DFT results

When a Mn dopant on a Co site in CoPtSi2 [Pmc2_1] (1 in 8) is calculated with DFT (PBE), the energy of substitution is 0.59 eV.
We ran MACE-MPA-0 (machine-learned potential) on Al substituting for Mg in MgHfSi2O7 [C2] (1 in 4) and found that its energy of substitution is 0.73 eV.
When As substituting for Sb in CsRbAgSbCl6 [F-43m] (1 in 4) is calculated with DFT (PBEsol), the energy of substitution is 0.72 eV.
We ran r²SCAN+D3(BJ)-ATM on a Bi dopant on a Hf site in HfPtS2Se2 [Imm2] (1 in 4) (remark: doubtful: it includes the strain energy of another functional's geometry) and found that its energy of substitution is 4.45 eV.
We ran DFT (LDA) on a Sn dopant on an In site (site 3 of 4) in In4GaAlAs6 [P3m1] (1 in 12) and found that its energy of substitution is 0.72 eV.
We ran DFT (r2SCAN) on an Al dopant on a Ru site in LaSc2RuO6 [R3] (1 in 4) (remark: doubtful: it includes the strain energy of another functional's geometry) and found that its energy of substitution is -6.50 eV.
When a Zn dopant on a Si site in CoNi3Si8 [Pm-3m] (1 in 16) is calculated with revPBE (remark: doubtful: it includes the strain energy of another functional's geometry), the energy of substitution is 0.22 eV.
We ran PBEsol+D3(BJ) on an I dopant on a Se site (3-fold site) in BiSbSeTe2 [Cm] (1 in 6) (remark: doubtful: it includes the strain energy of another functional's geometry) and found that its energy of substitution is -0.18 eV.
When Sn substituting for Ga in GaN [Cmc21] (under -1.2% of biaxial strain in the (11-20) plane, 1 in 16) is calculated with AM05 (remark: doubtful: it includes the strain energy of another functional's geometry), the energy of substitution is 3.18 eV.
We ran DFT (LDA) on a Sn dopant on an As site in LiAsF6 [R-3] (1 in 4) (remark: doubtful: it includes the strain energy of another functional's geometry) and found that its energy of substitution is 1.65 eV.
We ran DFT (r2SCAN) on Au substituting for Ga in SrGaAl2Si [P-3m1] (1 in 8) and found that its energy of substitution is -0.66 eV.
When P substituting for S in 2H-WS2 [P63/mmc] (under +2% of biaxial strain in the (0001) plane, 1 in 16) is calculated with PET-MAD-S 1.6+D3(BJ) (machine-learned potential), the energy of substitution is 1.56 eV.
When Ta substituting for Ca in CaMgSi [Pnma] (1 in 8) is calculated with DFT (PBE) (remark: doubtful: it includes the strain energy of another functional's geometry), the energy of substitution is 2.97 eV.
When a Pb dopant on a Ga site (site 1 of 2) in Ga2AlN3 [P6_3mc] (1 in 12) is calculated with PET-OMat-S (machine-learned potential), the energy of substitution is 4.11 eV.
We ran PET-OMat-S (machine-learned potential) on an Ag dopant on an Au site in PdAu [R-3m] (1 in 16) and found that its energy of substitution is -0.03 eV.
When a Pb dopant on a Ga site (site 2 of 2) in ordered In0.5Ga0.5Se [P3m1] (1 in 8) is calculated with PBEsol+D3(BJ) (remark: doubtful: it includes the strain energy of another functional's geometry), the energy of substitution is 1.44 eV.
When a S dopant on a N site (site 2 of 2) in β-Si3N4 (1 in 16) is calculated with LAK (remark: doubtful: it includes the strain energy of another functional's geometry), the energy of substitution is 5.40 eV.
We ran rev-vdW-DF2 on a Sn dopant on an Al site in ZnAl2O4 spinel (1 in 8) (remark: doubtful: it includes the strain energy of another functional's geometry) and found that its energy of substitution is 6.95 eV.
When a Sb dopant on a Se site (site 2 of 2) in MoSSe [P-6m2] (1 in 12) is calculated with r²SCAN+D3(BJ), the energy of substitution is 2.17 eV.
We ran DFT (PBE) on a Si dopant on a Ga site in ordered Ga0.25Sc0.75N [Pmm2] (1 in 4) and found that its energy of substitution is -0.46 eV.
We ran PET-OMAD-S (machine-learned potential) on As substituting for Se in TaWS3Se [P3m1] (1 in 4) (remark: doubtful: it includes the strain energy of another functional's geometry) and found that its energy of substitution is 1.14 eV.
When a B dopant on a C site (next to 4 Hf and 2 Ti) in ordered Hf0.75Ti0.25C [Pm-3m] (1 in 16) is calculated with DFT (PBEsol), the energy of substitution is 1.08 eV.
When a Zn dopant on an In site (site 1 of 5) in In5AlSb6 [P1] (1 in 10) is calculated with DFT (PBE), the energy of substitution is 0.38 eV.
When Pd substituting for Cu (site 1 of 2) in Cu3SbSe4 [I-42m] (1 in 12) is calculated with DFT (PBEsol), the energy of substitution is 0.32 eV.